amorphous SiO2 network, one triplet O2 molecule, min.-energy site, 1 cell, d(center–nearest atom) = 3.18 Å in pristine glass, min. contact d(O···O) = 3.11 Å by r²SCAN on r²SCAN+rVV10 geometries (remark: not checked against measurements; a learned potential made the glass; the search can miss sites where the gas takes an electron or reacts) -> solution energy (from the free gas, negative if bound) -0.13 eV